| formula | space group | theory | remark | result |
|---|---|---|---|---|
| Hf2Ni3Si | P6_3/mmc | DFT-r2SCAN | - | crystal elongation from the Wulff construction 1.03; flatness of the Wulff polyhedron 1; area fraction of the dominant facet family in the Wulff shape 29.5 %; Wulff-averaged surface energy 2.27 J/m2; E_form (5 nm NP) -0.418 eV atom⁻¹; degree of sphericity of the equilibrium crystal habit 0.98 |
| MgSc2Si2O8 | P2_1/c | DFT-r2SCAN | - | crystal elongation from the Wulff construction 1.09; flatness of the Wulff polyhedron 1.29; area fraction of the dominant facet family in the Wulff shape 27 %; Wulff-averaged surface energy 1.21 J/m2; E_form (5 nm NP) -3.239 eV atom⁻¹; degree of sphericity of the equilibrium crystal habit 0.92 |
| KCu3Te2 | C2/m | r2SCAN+rVV10 | - | crystal elongation from the Wulff construction 1.15; flatness of the Wulff polyhedron 1.16; area fraction of the dominant facet family in the Wulff shape 27 %; Wulff-averaged surface energy 0.44 J/m2; E_form (5 nm NP) -0.304 eV atom⁻¹; degree of sphericity of the equilibrium crystal habit 0.93 |
| GaGeO3 | P-31m | DFT-r2SCAN | with most of the surface rearranged | crystal elongation from the Wulff construction 1; flatness of the Wulff polyhedron 1.06; area fraction of the dominant facet family in the Wulff shape 36 %; Wulff-averaged surface energy 1.19 J/m2; E_form (5 nm NP) -1.702 eV atom⁻¹; degree of sphericity of the equilibrium crystal habit 0.96 |
| InMoO4 | Cmmm | r2SCAN+rVV10 | - | crystal elongation from the Wulff construction 1.28; flatness of the Wulff polyhedron 1.31; area fraction of the dominant facet family in the Wulff shape 42 %; Wulff-averaged surface energy 1.032 J/m2; E_form (5 nm NP) -1.907 eV atom⁻¹; degree of sphericity of the equilibrium crystal habit 0.91 |
| LaCu4 | I-4m2 | DFT-r2SCAN | - | crystal elongation from the Wulff construction 1; flatness of the Wulff polyhedron 1.02; area fraction of the dominant facet family in the Wulff shape 21 %; Wulff-averaged surface energy 1.273 J/m2; E_form (5 nm NP) 0.020 eV atom⁻¹; degree of sphericity of the equilibrium crystal habit 0.98 |
| Ti9O2N4 | P-3c1 | DFT-r2SCAN | with most of the surface rearranged | crystal elongation from the Wulff construction 1.12; flatness of the Wulff polyhedron 1; Wulff-averaged surface energy 2.146 J/m2; E_form (5 nm NP) -1.659 eV atom⁻¹; degree of sphericity of the equilibrium crystal habit 0.95 |
| MnP-type nickel monosilicide | - | DFT-r2SCAN | - | crystal elongation from the Wulff construction 1.08; flatness of the Wulff polyhedron 1.08; area fraction of the dominant facet family in the Wulff shape 24.9 %; Wulff-averaged surface energy 1.85 J/m2; E_form (5 nm NP) -0.303 eV atom⁻¹; degree of sphericity of the equilibrium crystal habit 0.96 |
| MgTi3O | Cmcm | DFT-r2SCAN | - | crystal elongation from the Wulff construction 1.04; flatness of the Wulff polyhedron 1.048; area fraction of the dominant facet family in the Wulff shape 22 %; Wulff-averaged surface energy 1.69 J/m2; E_form (5 nm NP) -0.873 eV atom⁻¹; degree of sphericity of the equilibrium crystal habit 0.95 |
| Fe6Co | R-3m | DFT-r2SCAN | - | crystal elongation from the Wulff construction 1.011; flatness of the Wulff polyhedron 1; area fraction of the dominant facet family in the Wulff shape 16 %; Wulff-averaged surface energy 2.64 J/m2; E_form (5 nm NP) 0.163 eV atom⁻¹; degree of sphericity of the equilibrium crystal habit 0.98 |
| TaNb2Ru3 | Pmma | DFT-r2SCAN | - | crystal elongation from the Wulff construction 1.01; flatness of the Wulff polyhedron 1.07; Wulff-averaged surface energy 2.448 J/m2; E_form (5 nm NP) -0.039 eV atom⁻¹ |
| SrGe3 | I4/mmm | r2SCAN+rVV10 | - | crystal elongation from the Wulff construction 1.17; flatness of the Wulff polyhedron 1; area fraction of the dominant facet family in the Wulff shape 27 %; Wulff-averaged surface energy 0.766 J/m2; E_form (5 nm NP) -0.184 eV atom⁻¹; degree of sphericity of the equilibrium crystal habit 0.97 |